Simulation summary

fluorine-modified monoclinic HfO2(-111) (formerly bare, O substituted by 2 F, 1.5 per nm²), recoil ejection of HfF from the surface, outward kick normal to the surface on all of HfF including shared ligands, 6 Hf-O and 1 F-Hf bonds to the surface, Hf 1.93 Å below the highest atom, A = 1.31 nm², T = 0 K
functional: HSE06 on r2SCAN geometries
remark: not checked against measurements
frozen-geometry removal energy E_rem of neutral HfF: 21.36 eV